formula & case & functional & remark & maximum cross-section σ_max of the 1st of 2 O K-edge absorption peaks [Mb] & O K-edge XAS peak cross-section (peak 2 of 2) [Mb] \\
\hline
amorphous InGaZnO4 (a-InGaZnO4) & O atom (neighbours Ga at 1.89 Å (which has 4 O), In at 2.12 Å (6 O), Zn at 2.17 Å (4 O), In at 2.19 Å (5 O); 2.78 Å from the defect) at an O vacancy (charge 0; the missing O was bonded to 1 In, 1 Ga and 2 Zn; nearest metals In at 1.7 Å, Zn at 1.9 Å, Zn at 2.1 Å, Ga at 2.6 Å and In at 3.3 Å), 1 eV broadening, energies calibrated against the measured ZnO peak & r2SCAN with half a core hole & not checked against measurements; a learned potential made the glass & 1.36 & 0.82 \\